Calculated properties

We ran rev-vdW-DF2 on SrAlGa₃ (I4̄m2, No. 119) (remark: doubtful: it includes the strain energy of another functional's geometry) and found that its energy relative to the composition-weighted average of SrAl₄ and SrGa₄ in their I4/mmm forms is -12.13 meV atom⁻¹.